DFT results

crystal	space group	functional	remark	result
Si2TiZr	Pmmm	GGA-PBE	-	DOS within ~0.2 eV of EF 0.532 states/eV per atom
GeLi8O8Si	Amm2	GGA-PBE	doubtful	directionally averaged hole effective mass (harmonic mean) 2.999 m_e